Computed values

When an In atom (bonded to 4 O; 3.78 Å from the defect) at interstitial H (charge -1; as a hydroxyl; nearest metals Zn at 2.5 Å, Zn at 2.5 Å, Zn at 2.7 Å, Zn at 3.2 Å and Zn at 3.6 Å) in low-density non-crystalline InGaZnO<sub>4</sub> (mass density 5.53 g/cm³) is calculated with LAK on r2SCAN geometries (remark: such values missed their lab check, which had only other elements; a learned potential made the glass; it may ionize in a larger cell; metals trap two of the electrons, and in HSE06 such forms are almost never as stable as charge +1; includes a lasting rearrangement of the glass), the quadrupole coupling constant C_Q of ¹¹⁵In is -195 MHz.